Computed values

## Na2CuTaSe4 (space group C2/c)
r2SCAN results
ΔHf: -0.96 eV atom⁻¹

## BaTe3 (space group P-42_1m)
r2SCAN results
energy cost of the most favourable interchange of two atoms of different species: 2.24 eV